Simulation summary

Calculations on C on Al's site next to N on O's site in α-Al2O3 (R-3c) (charge -1, spin 1/2, about C1 symmetry, nucleus: Al with 5 O at 1.76 to 2.08 Å and 1 N at 1.99 Å, 2.96 Å from the atom with the most spin) with DD-PBE0 on HSE06 geometries (remark: this charge is never the stable one) yield a ²⁷Al quadrupolar coupling constant of -5.05 MHz and a site spin magnetisation (Voronoi-cell integration) of 0.021 electrons.